Simulation summary

the ScAlO₃ perovskite(100) surface in Pnma, orthorhombic (5.2 Å film) was studied in HISS, where its ionization potential (IP) equals 7.5 eV.
P at the Se position (P_Se) (site 1 of 2) in monoclinic Ba₂SiSSe₃ in P2₁/m, monoclinic (8.33% P) was studied in hybrid DFT (HSE06), where its computed width of the largest electronic gap close to EF equals 1.842 eV, its computed energy gap between occupied and unoccupied states equals 1.266 eV, its net spin magnetization integrated over the cell equals 1 Bohr magnetons and its maximum site-projected spin moment equals 0.405 Bohr magnetons.